B2GP-PLYP-D3(BJ)//ωB97X-D3(BJ) run on gas-phase dissociative ionization e⁻ + GeMeI2 → GeI2 + CH3⁺ + 2 e⁻ (remark: not checked against measurements) finished: minimum energy thermochemically required for the reaction at 0 K = 11.17 eV
r2SCAN ΔSCF on r2SCAN+rVV10 geometries run on dried amorphous SiO2, with strained, exposed Si and 1.4 free OH per nm², Mo atom (in C6H18MoN3; bonded to 3 N, and to 3 O of the surface) of reacted Mo(NMe2)4 (split into C6H18MoN3 (on O) and C2H6N (on Si)), coverage 0.69 per nm² (remark: its lab check passed, but had no case like this; one small patch, and a learned potential made the glass; the surface is metastable, as it has a lower form; its calibration, in a metal, may not carry over; other products may be lower; less sure for a transition metal in a compound) finished: Mo 3d5/2 core-electron binding energy (CEBE) from the adsorbate-free substrate's vacuum level on a scale anchored to one measured line = 234.18 eV
r2SCAN with HSE06 band edges run on fluorite CaF2, W-on-Ca substitution (W_Ca) finished: ZPL energy for hole capture by the +1 charge state = 5.62 eV, relaxation energy E_rel (hole capture, initial charge +1) = 2.73 eV, average phonon energy ⟨ħω⟩ for hole trapping at a defect of charge +1 = 37 meV, lower bound to the Huang-Rhys S factor for hole capture at a centre in charge state +1 = 72.7, crossing-point barrier for nonradiative multiphonon hole capture by the center in charge state +1 = 0.77 eV, full width at half maximum of the emission band at 300 K for hole capture at charge +1 = 0.96 eV
HSE06 run on monoclinic ZrO2 [P21/c], La migration by the interstitial mechanism, path: the lowest for long-range travel along one line, charge +3 (remark: not checked against measurements) finished: migration energy barrier = 2.07 eV
transition-state theory on r2SCAN+rVV10 run on pristine W(110), WCl5 adsorbed on a full inhibitor layer of acetylacetone (enol) (bound by Hacac → C5H7O2* + ½ H2; 2.7 per nm²), 10 Pa gas pressure, 1.48 nm² cell (remark: not checked against measurements; the adsorbed precursor is ionized, so this holds only at about one per cell; with estimated vibrations) finished: log10 of the equilibrium fractional coverage by the intact molecule at 400 °C, ignoring reactions = -5.9
r2SCAN run on CoAl [Pm-3m, cubic], carbon trapped by the cobalt vacancy, C coordinated by 1 Co and 4 Al (remark: run without spin, though r2SCAN would give the crystal moments; rough, from a coarse k-mesh) finished: relaxation volume = 2.4 Å^3
DD-PBE0 run on H interstitial in low-density amorphous InGaZnO4 (4.75 g/cm³), EF at CBM, ½H2 as reference state, 168-atom structure no. 6 (remark: a learned potential made the glass; the activation energy is too high, to judge by measurements) finished: E_form,min + E_mig (long-range), charge +1 = 1.15 eV
RPBE//r2SCAN+rVV10 run on initially bare RuAl(110), after adsorbing 4.0 H per nm², removal of one surface atom as Ru(g), 1.00 nm² cell (remark: not checked against measurements; an upper bound; r2SCAN+rVV10's magnetism here may be an artefact) finished: ΔE_removal at the most favorable site found, with any ligands drawn from the surface = 6.72 eV